Calculated properties

Within r²SCAN+U, monoclinic CeHg$_{2}$Co$_{3}$F$_{12}$ (space group C2/m, No. 12) is found to have a nearest neighbours (Co–F) of 2.02 Å, a nearest neighbours (Ce–F) of 2.16 Å and a nearest neighbours (Hg–F) of 2.36 Å. Within r²SCAN+rVV10, TlLuS2 (space group P63/mmc) is found to have a field gradient Vzz (Tl) of -9.15 ×10²¹ V/m², a field gradient's asymmetry (Tl) of 0.00, a field gradient Vzz (Lu) of 2.81 ×10²¹ V/m², a field gradient's asymmetry (Lu) of 0.00, a quadrupole coupling size (Lu) of 237 MHz and a highest NQR line (Lu) of 50.8 MHz.